First-principles data

With PBEsol, we obtain for Si8C7Ge [Pm] (uniaxial [010] strain of -1.5%) a longest distance from Ge to its first shell of neighbours of 2.240 Å and a mean transverse strain of 0.262 %.

Calculations on PbMn3O7 [P21/m] with PBE+U yield an energy of formation of -1.72 eV/atom.

Calculations on ordered Ge0.25Si0.75C [Cm] (under biaxial strain of -1% in the (001) plane) with PET-MAD-S 1.6 (machine-learned potential) yield a volume of 11.0 Å³/atom.

With LDA, we obtain for WReS4 [P-6m2] a density of states within about 0.2 eV of the Fermi level of 0.619 states/eV per atom, a spin polarisation near the Fermi level of 2.50 % and a largest spin moment on one atom of 0.083 μB.